{"formula": "Sr-åkermanite (Sr2MgSi2O7)", "xc": "r2SCAN meta-GGA", "STH level depth [eV]": 2.34, "hole self-trapping energy [eV]": 0.972}
{"formula": "triclinic BiTaO4", "xc": "r2SCAN meta-GGA", "STH level depth [eV]": 1.00, "hole self-trapping energy [eV]": 0.305}
{"formula": "Ba3SbI3", "sg": "I4132", "xc": "r²SCAN+rVV10", "STH level depth [eV]": 0.63, "hole self-trapping energy [eV]": 0.222}
{"formula": "perovskite CaSnO3", "xc": "r2SCAN meta-GGA", "STH level depth [eV]": 1.68, "hole self-trapping energy [eV]": 0.58, "O-site self-trapped hole (STH) level above the valence band edge [eV]": 1.68}
{"formula": "magnesium cadmium oxide (Mg3CdO4)", "sg": "P-43m", "xc": "r²SCAN+rVV10", "STH level depth [eV]": 0.96, "hole self-trapping energy [eV]": 0.36}
{"formula": "sodium copper chloride (Na3CuCl4)", "sg": "Pmn21", "xc": "r2SCAN meta-GGA", "STH level depth [eV]": 1.20, "hole self-trapping energy [eV]": 0.58}
{"formula": "Mg2AlSbN4", "sg": "Pmn21", "xc": "r2SCAN meta-GGA", "STH level depth [eV]": 0.62, "hole self-trapping energy [eV]": 0.24}
{"formula": "In2Si2O7", "sg": "C2/m", "xc": "r²SCAN+rVV10", "STH level depth [eV]": 2.26, "hole self-trapping energy [eV]": 0.896}